Simulation summary

DFT-PBEsol gives the chalcopyrite AgGaS2(110) surface (I-42d) (4.1 Å film) (remark: doubtful: it includes the strain energy of another functional's geometry) a γ_surf of 0.37 J/m^2. DFT-PBE predicts that Se1 Sn3 Te2 (P-3m1) (remark: doubtful: it includes the strain energy of another functional's geometry) has a formation energy of -0.31 eV atom⁻¹. PET-MAD-S 1.6 (machine-learned potential) gives the Ca2 P1(11-20) surface (R-3m) (6.2 Å film) a γ_surf of 0.82 J/m^2. DFT (r2SCAN) predicts that Al2 Ga1 In1 O6 (R3) has an electron band mass of 0.32 m0. DFT-PBEsol gives the ordered Sn0.5Ge0.5O2(001) surface (P-42_1m) (6.1 Å film) a γ_surf of 1.28 J/m^2. DFT (LDA) predicts that the cubic PbF2(111) surface (3.5 Å film) has an EA of 3.71 eV. DFT-PBE predicts that the Hf1 N1(10-10) surface (P6_3/mmc) (5.5 Å film) (remark: doubtful) has a work function of 3.87 eV. In experiments on Hf1 N1 (Fm-3m), the work function is 3.7 eV. HSEsol gives ordered Ge0.25Si0.75 (P3m1) a theoretical largest energy gap near the Fermi level of 0.878 eV and a theoretical ε(lowest unoccupied) − ε(highest occupied) of 0.878 eV. DFT-PBE predicts that the (0001) surface of Zr3N2 (R-3c) (10.5 Å film) has a mean distance to the closest neighbouring atom of 2.184 Å, a z_max − z_min of the slab's atomic positions of 9.562 Å and a minimum nearest-neighbour distance of 2.058 Å. DFT-PBEsol gives Co substituting for Fe (4-fold site) in Fe3O4 (I41/amd) (1 in 12) an electronic density of states near the Fermi level (within about 0.4 eV) of 0.617 states/eV per atom, a spin polarisation in the vicinity of the Fermi level of -41.98 %, a cell spin magnetic moment of 16.26 μ_B and a largest local magnetic moment (spin contribution) of 3.417 μ_B. DFT-PBEsol gives the (11-20) surface of BiSb (R3m) (8.9 Å film) an EA of 4.24 eV. DFT-PBEsol predicts that the Bi1 O4 Ta1(110) surface (I4_1/amd) (5.3 Å film) has a theoretical energy gap of 3.13 eV. Measurements on bulk Bi1 O4 Ta1 (phase not stated) find a band gap of 2.7 eV. DFT-PBEsol gives the trirutile-type MgTa2O6(100) surface (9.5 Å film) a γ_surf of 1.20 J/m^2. DFT (r2SCAN) predicts that a neutral Cd vacancy (next to 4 S) in Cd2SSe (P3m1) (32-atom cell, from the pure elements) has a formation energy E_f of 4.34 eV. MS2 gives a freestanding sheet of 1T-SnSe2 (P-3m1) (1 layer) a theoretical direct band gap of 1.391 eV. In experiments on bulk SnSe2 (CdI2 type, P-3m1), the smallest direct gap is 1.62 eV (single crystal, 300 K, forbidden direct transitions, optical absorption edge). PET-OMat-S (machine-learned potential) predicts that Ga4Sb3As (P-43m) has a volume of 28.4 Å³ per atom.